{"formula": "tetragonal Ta3Ni2 (110) surface", "sg": "I4/mmm", "case": "6.7 Å slab", "xc": "DFT (r2SCAN)", "density of states within about 0.2 eV of the Fermi energy [states/eV per atom]": 1.227}